Calculated properties

r2SCAN meta-GGA gives chalcopyrite ZnSiAs₂ (gap: HSE06, wavelength: 589, thickness: 500) a calculated Kane parameter Ep for the transition across the lowest direct bandgap of 0.00 eV.

r2SCAN meta-GGA gives SrCdGe (Pnma, No. 62) a V/N of 25.6 Å3/atom.

r2SCAN meta-GGA predicts that the (201) surface of MnCr₂S₄ (C2/m, No. 12) has a specific surface energy of 0.68 J/m^2.

r2SCAN meta-GGA predicts that Gd2Co2Al (Immm) has a mass density of 7.94 g/cm³, an energy above the convex hull of competing phases of 32 meV atom⁻¹, a cohesive energy Ec of 4.45 eV/atom and a D(EF) of 0.76 per eV per atom.

r2SCAN meta-GGA gives Sr₄(CN₂)N₂ (Pnma, No. 62) a ΔHf of -0.84 eV/atom.

r2SCAN meta-GGA gives BaSr₂O₃ (P3̄m1, No. 164) a κL along a at room temperature (BTE, r2SCAN) of 4.24 W m⁻¹ K⁻¹, a κph(300 K) parallel to b from the Peierls–Boltzmann equation at the r²SCAN level of 4.24 W m⁻¹ K⁻¹, a r2SCAN BTE lattice thermal conductivity along c at room temperature of 4.16 W m⁻¹ K⁻¹, a Λ50 at room temperature (phonon BTE, r2SCAN) of 19.4 nm, a lattice contribution to the thermal conductivity at room temperature (directional average, single isotope per element, r2SCAN + BTE) of 4.22 W m⁻¹ K⁻¹ and a four-phonon contribution to the total scattering rate of heat-carrying phonons at room temperature (BTE, r2SCAN) of 10.5 %.

r²SCAN+U predicts that NaCrW2O8 (P2/c) has a magnetic moment of 0.00 Bohr magnetons per atom.

phonons at Γ and the response to a field (r²SCAN+rVV10) predicts that InTe (P6₃/mmc, No. 194) (temperature: 600, bands: hse06, carriers: holes, doping: 19) has a DC dielectric constant specified in the AMSET settings of 10.4 and an effective polar optical phonon energy of 21 meV.

r²SCAN+rVV10 gives the (221) surface of double perovskite Cs₂AgAsCl₆ a specific surface energy of 0.34 J/m^2.

r2SCAN meta-GGA gives tetragonal EuVO₄ (I4₁/amd, No. 141) (remark: the magnetic order is undecided) a magnetic moment of 1.00 Bohr magnetons per atom.

HSE06 hybrid DFT gives LaPrS₃ (Pnma, No. 62) (remark: 4f levels left out) a calculated Eg of 1.63 eV.

Boltzmann equation in r²SCAN+U predicts that Mg₃₀MnCrO₃₂ (P4/mmm, No. 123) has an average phonon linewidth-to-frequency ratio at room temperature from the Boltzmann transport equation with r2SCAN+U of 1.14 %.